Simulation summary

Within PBEsol+SOC, MnZn3O4 (space group P-43m) (remark: doubtful: it includes the strain energy of another functional's geometry) is found to have a mixing energy relative to ZnO and MnO in the F4̄3m structure of -19.93 meV atom⁻¹.